First-principles data

Nb<sub>2</sub>MoSe<sub>4</sub>Te<sub>2</sub> (P3m1) was studied in rVV10, where its formation energy equals -0.58 eV/atom. Within HSE06, BaAgZn<sub>6</sub> (P4/mmm) (remark: doubtful: it includes the strain energy of another functional's geometry) is found to have a formation energy of -0.06 eV/atom. Within TPSS, SrAg<sub>2</sub>SiS<sub>3</sub>Se (P1) (remark: doubtful: it includes the strain energy of another functional's geometry) is found to have a formation energy of -0.84 eV/atom. HfZrPt<sub>2</sub>Pd<sub>4</sub> (P4/mmm) was studied in HSE06 (remark: doubtful: it includes the strain energy of another functional's geometry), where its formation energy equals -1.11 eV/atom. Within PET-OMAD-S (machine-learned potential), Sr<sub>3</sub>PtAl<sub>2</sub>InGe<sub>2</sub> (Amm2) is found to have a formation energy of -0.63 eV/atom. Within PBEsol, NdCuIn<sub>3</sub> (I4mm) is found to have a formation energy of -0.34 eV/atom. WSe3 (P4/mbm) was studied in PBEsol, where its formation energy equals 0.12 eV/atom. Hf<sub>2</sub>Zr<sub>2</sub>Al<sub>3</sub> (P6/mmm) was studied in N12, where its formation energy equals -0.43 eV/atom. CoMn<sub>2</sub>TaO<sub>6</sub> (P1) was studied in r2SCAN (remark: doubtful: it includes the strain energy of another functional's geometry), where its formation energy equals -2.23 eV/atom. Within PBEsol, MoPdGe2Si2 (R-3m) is found to have a formation energy of -0.03 eV/atom. Within MACE-MPA-0 (machine-learned potential), CsHfBr<sub>3</sub> (P6<sub>3</sub>/mmc) is found to have a formation energy of -1.41 eV/atom. Within PBEsol, Al<sub>5</sub>N<sub>3</sub>PAs (Imm2) is found to have a formation energy of -0.83 eV/atom.